DFT results

## Sc₈Te (space group P6̄2m, #189), neutral Sc vacancy (V_Sc) (12-fold site), Sc-rich limit, 27-atom supercell
HSE06 results
remark: doubtful: it includes the strain energy of another functional's geometry
defect formation enthalpy ΔH_f: 1.87 eV

## Ir2CoAl4 (space group R-3m), neutral Al interstitial, 28-atom cell, from the pure elements
PET-OMat-S (machine-learned potential) results
defect formation enthalpy ΔH_f: -0.05 eV

## CaScSb (space group P4/nmm, #129), neutral Sb vacancy (V_Sb), 24-atom host supercell, chemical potentials taken from the elemental phases
PBEsol results
defect formation enthalpy ΔH_f: 3.68 eV

## ordered PtSe₁.₆Te₀.₄ (space group P3̄m1, #164), neutral Pt interstitial (Ptᵢ), 45-atom host supercell, chemical potentials taken from the elemental phases
TM results
remark: doubtful: it includes the strain energy of another functional's geometry
defect formation enthalpy ΔH_f: 1.27 eV

## TaFe₂Ni₉ (space group P4/mmm, #123), neutral Fe vacancy (V_Fe), 48-atom host supercell, chemical potentials taken from the elemental phases
r²SCAN results
defect formation enthalpy ΔH_f: 1.67 eV

## Ti₂GaGe₃ (space group Amm2, #38), neutral Ti vacancy (V_Ti) (site 1 of 2), 54-atom host supercell, chemical potentials taken from the elemental phases
HSE06 results
remark: doubtful: it includes the strain energy of another functional's geometry
defect formation enthalpy ΔH_f: 2.97 eV

## full-Heusler VRu₂Ga, neutral vanadium antisite on the Ga site, 32-atom host supercell, chemical potentials taken from the elemental phases
PET-MAD-S 1.6 (machine-learned potential) results
defect formation enthalpy ΔH_f: 0.85 eV

## Hf4S5Se2Te (space group Cm), neutral S vacancy (site 2 of 5), 24-atom cell, from the pure elements
MACE-MPA-0 (machine-learned potential) results
remark: doubtful: it includes the strain energy of another functional's geometry
defect formation enthalpy ΔH_f: 3.55 eV

## GaAl₅As₆ (space group P2, #3), neutral Al vacancy (V_Al) (site 3 of 3), 24-atom host supercell, chemical potentials taken from the elemental phases
PET-MAD-S 1.6+D3(BJ) (machine-learned potential) results
defect formation enthalpy ΔH_f: 4.36 eV

## YScPt₄Al₂ (space group P6̄m2, #187), neutral Al vacancy (V_Al), 32-atom host supercell, chemical potentials taken from the elemental phases
PET-MAD-S 1.6 (machine-learned potential) results
defect formation enthalpy ΔH_f: 2.96 eV

## HfMoGa₆ (space group P4/mmm, #123), neutral Hf antisite on the Ga site (Hf_Ga) (next to 8 Ga and 4 Hf), 32-atom host supercell, chemical potentials taken from the elemental phases
r²SCAN results
defect formation enthalpy ΔH_f: 1.30 eV

## GaAl₂B₃N₆ (space group Pm, #6), neutral Ga antisite on the Al site (Ga_Al) (site 2 of 2), 24-atom host supercell, chemical potentials taken from the elemental phases
PET-OMAD-S (machine-learned potential) results
defect formation enthalpy ΔH_f: 1.73 eV

## La8SbP3Te4 (space group R-3m), neutral Te vacancy (site 2 of 2), 32-atom cell, from the pure elements
PBEsol results
defect formation enthalpy ΔH_f: 4.06 eV

## TlAlI₄ (space group P2₁/c, #14), neutral Al antisite on the Tl site (Al_Tl), 24-atom host supercell, chemical potentials taken from the elemental phases
r²SCAN results
defect formation enthalpy ΔH_f: 1.93 eV

## Mo₅Pt₄ (space group I4/mmm, #139), neutral Pt vacancy (V_Pt), Mo-rich limit, 27-atom supercell
HSE06 results
remark: doubtful: it includes the strain energy of another functional's geometry
defect formation enthalpy ΔH_f: 3.09 eV

## Ba5In2Sn (space group Fmmm), neutral In-on-Sn antisite, 32-atom cell, from the pure elements
PBEsol results
defect formation enthalpy ΔH_f: 0.89 eV